Simulation summary

With HSE06 on r²SCAN geometries, we obtain for an In atom (bonded to 5 O at 2.12 to 2.25 Å) in non-crystalline In-Ga oxide of metal composition In:Ga = 2:1 (defect-free, quenched sample 3) (remark: such values missed their lab check, which had only other elements; a learned potential made the glass; the sign means little, as η is near 1) a QCC C_Q for In-115 of -170 MHz.
With r2SCAN meta-GGA, we obtain for an In atom (bonded to 5 O; 3.91 Å from the defect) at interstitial H (charge -1; as H on metal; nearest metals Zn at 1.6 Å, In at 1.8 Å, Zn at 2.3 Å, Zn at 3.3 Å and In at 3.4 Å) in amorphous In-Zn oxide (In:Zn = 1:2) (remark: such values missed their lab check, which had only other elements; a learned potential made the glass; usually not the lowest form at this charge) a QCC C_Q for In-115 of 211 MHz and a η (EFG) of 0.47.
Calculations on an In atom (bonded to 6 O; 3.31 Å from the defect) at an O vacancy (charge 0; the missing O was bonded to 1 In and 3 Zn; nearest metals Zn at 1.9 Å, In at 2.2 Å, Zn at 2.3 Å, Zn at 2.3 Å and In at 3.3 Å) in non-crystalline In-Zn oxide of metal composition In:Zn = 2:1 with LAK on r²SCAN geometries (remark: such values missed their lab check, which had only other elements; a learned potential made the glass; includes a lasting rearrangement of the glass) yield a QCC C_Q for In-115 of 175 MHz.
Calculations on an In atom (bonded to 4 O; 3.52 Å from the defect) at interstitial H (charge -1; as a hydroxyl; nearest metals Zn at 2.6 Å, Zn at 2.7 Å, In at 2.7 Å, Ga at 3.0 Å and Zn at 3.2 Å) in amorphous In-Ga-Zn-O (In:Ga:Zn = 2:1:2) with HSE06 on r²SCAN geometries (remark: such values missed their lab check, which had only other elements; a learned potential made the glass; it may ionize in a larger cell; metals trap two of the electrons, and in HSE06 such forms are almost never as stable as charge +1; includes a lasting rearrangement of the glass) yield a QCC C_Q for In-115 of -353 MHz.